DFT results

Task: estimate the r2SCAN + spin-orbit coupling result for n-type carriers in ordered In₀.₇₅Al₀.₂₅P in P4̄3m.
Answer: largest ratio of power factor to scattering time at 300 K with a thermopower of at least 100 μV/K in magnitude 1.4 ×10¹⁰ W/(m K² s)

Q: What does r2SCAN+U give for MnZr(AsO₄)₂ in I4̄m2?
A: The rms atomic displacement of manganese per Cartesian direction at 0 K is 0.043 Å, the rms atomic displacement of zirconium per Cartesian direction at 0 K is 0.032 Å, the rms atomic displacement of arsenic per Cartesian direction at 0 K is 0.033 Å and the rms atomic displacement of oxygen per Cartesian direction at 0 K is 0.059 Å.

Q: What does r2SCAN + spin-orbit coupling give for hole-type charge carriers in Mg₂ZnO₃ in Cmc2₁?
A: The Seebeck coefficient at 600 K and a carrier concentration of 1e+18 cm⁻³ is 842 uV/K, the Seebeck coefficient at 600 K and a carrier concentration of 1e+19 cm⁻³ is 643 uV/K, the Seebeck coefficient at 600 K and a carrier concentration of 1e+20 cm⁻³ is 447 uV/K and the Seebeck coefficient at 600 K and a carrier concentration of 1e+21 cm⁻³ is 261 uV/K.

Task: estimate the r2SCAN+rVV10 result for C₆H₁₀CdCl₄N₂ in P2₁/c.
Answer: average frequency weighted by the N partial VDOS 728 1/cm, average frequency weighted by the H partial VDOS 1697 1/cm, average frequency weighted by the Cd partial VDOS 103 1/cm, average frequency weighted by the C partial VDOS 864 1/cm and average frequency weighted by the Cl partial VDOS 146 1/cm